We ran BEEF-vdW (VASP) on O/Co(0001) at +3% strain and found that its O chemisorption energy at 1/4 ML is -2.68 eV, its ΔE_ads(O, 1/4 → 1/2 ML) is -1.87 eV, its differential O chemisorption energy (1/2 → 1 ML) is -1.06 eV and its frequency of the oxygen vibration normal to the surface at 1/4 ML coverage is 450 cm^-1.
We ran kinetic Monte Carlo on BEEF-vdW (Quantum ESPRESSO, lattice side: 16, runs: 6) on the rhodium (111) surface with adsorbed O from an O2 exposure of 6 × 10⁻⁶ Torr·s at 450 K and found that its oxygen coverage is 0.40 ML.
We ran r2SCAN (our DFT code, relaxing) on a Σ13(134) molybdenum grain boundary containing a monovacancy at the spacious site and found that its E_seg per defect is -2.55 eV, its grain boundary energy is 2.30 J m-2, its excess volume Vex is 0.251 Å and its specific GB resistivity γ is 0.972 fΩ m².
We ran PET-MAD (a learned potential, grain ang: 16, relaxed ang: 12) on the Cu Σ17(410) GB with O interstitials at both site 1 and site 2 and found that its E_seg per defect is -1.15 eV, its grain boundary energy is -0.442 J m-2 and its excess volume Vex is 0.783 Å.
We ran PET-MAD (a learned potential) on O hopping along Si²⁺-Si³⁺-NH(for O) at a Si(001)/SiO2 interface, model B (entry 16: Si-Si 2.32 Å, Si-O-Si 138°) at +2.0% strain with charge +1 and found that its formation energy (references: atom in bulk crystalline Si, host with the same charge) is -2.11 eV and its reaction energy of the hop is 4.98 eV.
When the insertion reaction of SiH2 with the H3Si–PH2 σ bond is calculated with ωB97M-V (PySCF, def2-TZVPD), the complex binding energy is 95.80 kJ mol⁻¹, the E(TS) − E(separated reactants) for insertion is -8.75 kJ mol⁻¹ and the reaction energy ΔE is -218.62 kJ mol⁻¹.
We ran PET-MAD (a learned potential) on a Σ17(410) grain boundary in Mo, second form, with C in hole 3 and its tight atom taken out and found that its E_seg per defect is -2.21 eV, its grain boundary energy is 1.38 J m-2 and its excess volume Vex is 0.334 Å.
We ran HSE06 on one Mg atom migrating along the O-Sn-O linkage (tin in place of Si⁴⁺) around site 23 at the interface of SiO2 with (110)-oriented silicon (model B, Si-O-Si angles 139° and 128°) and found that its defect formation energy E_form, taking the atom in crystalline silicon as the reference is -5.08 eV, its reaction energy of the hop is 2.13 eV and its migration energy is 2.58 eV.